Computed values

CsMgBr3 (space group P63/mmc), on the lattice of CsCdBr3; GGA-PBEsol; harmonic average of the effective mass of holes over crystal directions 1.415 m0
ordered Hf0.5Ti0.5O2 (space group No. 7), on the lattice of HfZrO4; GGA-PBEsol; harmonic average of the effective mass of holes over crystal directions 1.125 m0
CdHfP2 (space group No. 160), at 1 GPa; GGA-PBE (remark: doubtful); harmonic average of the effective mass of holes over crystal directions 0.870 m0
rock-salt RbI (space group Fm-3m); GLLB-SC; harmonic average of the effective mass of holes over crystal directions 1.411 m0
Ba3Sn2 (space group No. 96), -1.5% uniaxial strain along [001], other dimensions held; mBJ; harmonic average of the effective mass of holes over crystal directions 0.878 m0
rock-salt strontium oxide (space group No. 225); GGA-PBEsol; harmonic average of the effective mass of holes over crystal directions 0.802 m0
ordered GeS0.125Se0.875 (space group No. 8), -1.5% uniaxial strain along [010]; DFT-LDA (remark: doubtful); harmonic average of the effective mass of holes over crystal directions 0.397 m0
Pb2ZrHfO6 (space group P4mm); DFT-LDA; harmonic average of the effective mass of holes over crystal directions 0.534 m0